First-principles data

Calculations on hexagonal Laves phase YOs₂ (-3% biaxial strain in the (0001) plane) with DFT-r2SCAN yield a volume of 17.3 Å³/atom. With DFT-PBEsol, we obtain for Ti2TaNbRu4 [P4/mmm] a volume of 14.8 Å³/atom.